When the TaAu₅ (010) surface [Amm2] (7.0 Å thick) is calculated with LDA, the vacuum work function is 4.97 eV.